Computed values

compound; space group; system; theory; result
SnTiTe4; P2/m, #10; pressure: 4 GPa; r²SCAN+D3(BJ); volume 27 Å³/atom
GeCrTe3; -; two-dimensional structure; DFT (PBEsol); ionization energy 4.9 eV